Calculated properties

At the DFT-PBEsol level, ZnIn2O4 (zinc indate) in Fd-3m (fixed ZnGa2O4 cell) shows a mean NN distance of 1.910 Å and a mean bond length between the In site and its 6 nearest neighbours of 2.066 Å.
According to DFT-PBEsol, cubic BAs in F-43m has an average electron effective mass of 0.29 m₀.